Simulation summary

Q: What does PBEsol give for the (110) surface of K2NiO2 (space group I4/mmm) (11.1 Å film)?
A: The surface formation energy is 0.21 J m⁻².